Calculated properties

Zn₃GeO₅ [No. 14] by DFT (r2SCAN) -> volume 12.0 Å³ per atom
ordered Hf₀.₂Ti₀.₈Se₂ [No. 164] by r2SCAN+rVV10 -> calculated density 5.66 g/cm³, E_compound − E_competing phases 12 meV per atom, cohesive energy (E_coh) 4.90 eV atom⁻¹, density of states at the Fermi level 0.12 per eV per atom